Calculated properties

crystal  symmetry  case  expt.  functional  result
Ta2Si4O13  #150  -  -  r²SCAN  ΔHf -2.95 eV per atom
hafnium carbodiimide  #224  -  -  r²SCAN  electron effective mass for density of states calculations 1.63 m_0; valence-band DOS effective mass 7.71 m_0; smallest vertical gap to the next band up among states near the conduction band edge 0.00 eV; m*e along the lightest axis 0.66 m_0; electron effective mass in the heaviest direction 0.66 m_0; absolute CBM offset between spin channels 0.00 eV
NiPtS2Br2  #164  -  -  r2SCAN+rVV10  V/N 20.9 Å^3/atom
Y2W3O12  C2/c  -  -  DD-r2SCANH with spin-orbit coupling  calculated band-gap energy 6.35 eV
SrLaC4  #141  -  -  revTPSS  mass density 4.31 g/cm3; DOS at the Fermi level 0.17 per eV per atom
(NO)(BF4)  Pnma  -  density = 2.185 g/cm³ (orthorhombic)  r2SCAN+rVV10  mass density 2.39 g/cm3; E_hull (compound itself excluded from the hull) -67 meV atom⁻¹; E_coh 4.56 eV per atom
ordered Sn0.375Ge0.5Si0.125  #215  -  -  evGW0 from r2SCAN  minimum direct band gap (evGW0) 0.50 eV
CaGa2P2  #10  -  -  r²SCAN  ΔHf -0.80 eV per atom
indium nitride (11-21)  #186  -  -  r²SCAN  surface formation energy 1.75 J m-2
MgBeS2  #122  -  -  HSE  calculated direct band gap 4.18 eV
CoPt3O6  #11  -  -  r²SCAN  shear modulus 45 GPa; modulus of elasticity 111 GPa
MgCu4As2  #166  -  -  r²SCAN  V/N 14.7 Å^3/atom
VO  R-3  double counting: following, bands: r2scan, kelvin: 600  -  r2SCAN+DMFT at 600 K  sensitivity of the electrical resistivity to a factor-of-ten decrease in the assumed scattering rate 23 %; paramagnetic DMFT electronic thermal conductivity at 600 K 3.8 W/(m·K)
Ca3YO4  #139  -  -  GGA-PBEsol  ΔHf -3.01 eV per atom
BaSnIr2O6  R-3  -  -  HSE  ΔHf -1.46 eV per atom
Cs2MgSnTe4  I-42m  temperature: 300  -  Boltzmann equation in PET-MAD, on a structure that the potential relaxed and DFT didn't  off-diagonal share of the lattice thermal conductivity at 300 K in an MLIP-based BTE calculation 7.54 %; MLIP-BTE ratio of four-phonon to total scattering for heat-conducting modes at T = 300 K 13.1 %; Λ at κ_cum/κL = 0.5 (MLP-based phonon BTE, 300 K) 9.9 nm; lattice thermal conductivity κa at 300 K (Boltzmann transport, ML potential) 0.56 W/(m·K); κph,b (300 K, MLIP + BTE) 0.56 W/(m·K); c-axis lattice thermal conductivity at 300 K from the Boltzmann transport equation with a machine-learned potential 1.34 W/(m·K)